{"formula": "RuPt", "sg": "P4/nmm, No. 129", "xc": "r2SCAN meta-GGA", "V/N [A^3/atom]": 14.4}
{"formula": "Mg2Sc2Cu", "sg": "I4/mmm, No. 139", "case": "-0.5% uniaxial strain along [100]", "xc": "HSE03", "V/N [A^3/atom]": 21.0}
{"formula": "Mg2ZnO3", "sg": "Cc, No. 9", "case": "-2.4% biaxial strain in the (001) plane", "xc": "r2SCAN meta-GGA", "V/N [A^3/atom]": 11.4}
{"formula": "ScCd3AlO6", "sg": "R3m, No. 160", "case": "at 4 GPa", "xc": "r2SCAN meta-GGA", "V/N [A^3/atom]": 13.0}
{"formula": "YGaO2S", "sg": "P4mm", "xc": "DFT (PBEsol)", "V/N [A^3/atom]": 15.2}
{"formula": "InSnBi", "sg": "F-43m, No. 216", "xc": "PET-OMAD-S (machine-learned potential)", "V/N [A^3/atom]": 32.4}
{"formula": "Zr2N", "sg": "Pnnm, No. 58", "xc": "MACE-MPA-0 (machine-learned potential)", "V/N [A^3/atom]": 16.2}
{"formula": "AgCd2AlSe4", "sg": "I-4, No. 82", "case": "at 2 GPa", "xc": "MS1", "V/N [A^3/atom]": 26.0}